Mg2GeO4 (magnesium orthogermanate) (space group #227) by TASK → theoretical TASK band gap indirectness (E_dir − E_g) 0.00 eV